Computed values

| formula | system | functional | remark | result |
|---|---|---|---|---|
| near-interface Si dangling bond with two O and one Si back-bonds at SiO₂ on Si(110) | 1.4 Å into the amorphous SiO2 from interface 1, total charge 0, reaction: Si• + NH3 → Si-NH2 + H | HISS + transition-state theory with a kT/h prefactor | one path at one site in one model; the released atom ends up bonded, not free; an end point may not be fully relaxed; more than one step, with one saddle converged; not checked against measurements | log10 of the zero-point-energy-corrected forward reaction frequency in Hz (s⁻¹) at 125 °C 10.8; log10 of the zero-point-energy-corrected forward reaction frequency in Hz (s⁻¹) at 400 °C 11.9 |
| threefold-coordinated C atom (Si_3≡C•) near the interface of SiO₂ on polar 4H-SiC faces | 0.8 Å into the 4H-SiC from interface 2, the C face, (000-1), of 4H-SiC against SiO2, total charge 0, reaction: C• + NH3 → C-NH2 + H | HSE06 + transition-state theory with a kT/h prefactor | one path at one site in one model; not checked against measurements | log10 of the zero-point-energy-corrected forward reaction frequency in Hz (s⁻¹) at 125 °C -27.0; log10 of the zero-point-energy-corrected forward reaction frequency in Hz (s⁻¹) at 400 °C -10.5; log10 of the backward rate constant in s⁻¹, including ZPE correction, at 125 °C -1.3; log10 of the backward rate constant in s⁻¹, including ZPE correction, at 400 °C 4.7 |
| near-interfacial V_O in an amorphous SiO₂/InGaZnO₄ bilayer, both layers amorphous | 2.2 Å into the amorphous InGaZnO4 from interface 1, total charge +2, reaction: H in the O vacancy + H on a nearby anion → the vacancy + H2 | HSE06 + transition-state theory with a kT/h prefactor | one path at one site in one model; not checked against measurements | log10 of the zero-point-energy-corrected forward reaction frequency in Hz (s⁻¹) at 125 °C 0.8; log10 of the zero-point-energy-corrected forward reaction frequency in Hz (s⁻¹) at 400 °C 6.0; log10 of the backward rate constant in s⁻¹, including ZPE correction, at 125 °C 7.9; log10 of the backward rate constant in s⁻¹, including ZPE correction, at 400 °C 10.2 |
| an O vacancy near the interface of SiO2 on Si0.75Ge0.25(001) strained to Si | 0.9 Å into the Si0.75Ge0.25 from interface 1, total charge 0, reaction: Si-Si + HF → Si-F + H-Si | r2SCAN + transition-state theory with a kT/h prefactor | one path at one site in one model; the reactants have a lower arrangement; not checked against measurements | log10 of the zero-point-energy-corrected forward reaction frequency in Hz (s⁻¹) at 125 °C 4.2; log10 of the zero-point-energy-corrected forward reaction frequency in Hz (s⁻¹) at 400 °C 8.0 |